Simulation summary

Crystal	System	Method	Remark	Highest harmonic wavenumber of H [cm-1]	Bader charge of H [e]
single H substituting for one O in amorphous In–Ta oxide of composition In:Ta = 5:1	net charge -1, bond lengths: H-In 1.99/2.16 Å, H-Ta 2.22 Å, closest H-O contact: 2.45 Å	r²SCAN	a learned potential made the glass; this method's wavenumbers just missed their lab check	1270	-0.55
interstitial hydrogen in amorphous indium tungsten zinc oxide (In:W:Zn = 3:1:2)	charge -1, H coordinated to In at 1.73 Å, nearest-neighbour O of H at 2.45 Å	r²SCAN	a learned potential made the glass; this method's wavenumbers just missed their lab check	1720	-0.35